formula	symmetry	functional	ΔH_mix relative to In4AlPSb4 (I-4m2) and In4AlAsSb4 (I-4m2) [meV per atom]
In8Al2AsPSb8	C222, No. 21	DFT (PBEsol)	-0.401